Calculated properties

1. YRh4ZnAl2 [P4/mmm]: r2SCAN average Bader charge of Y 1.60 e, average Bader charge of Rh -1.33 e, average Bader charge of Zn 0.44 e, average Bader charge of Al 1.63 e
2. RbNa2InBr4 [P2/m]: r2SCAN+rVV10 average volume per atom 31.2 Å^3/atom
3. LiCdInO3 [P2_1/m]: r2SCAN average Bader charge of Li 0.91 e, average Bader charge of Cd 1.24 e, average Bader charge of In 1.88 e, average Bader charge of O -1.34 e
4. EuIrGa2 [Cmcm]: r2SCAN Ga 4s electron count per atom (filled states) 1.1, gallium 4s band centre (filled states only, Fermi level at zero) -6.63 eV, Ga 4p electron count per atom (filled states) 2.0, gallium 4p band centre (filled states only, Fermi level at zero) -3.09 eV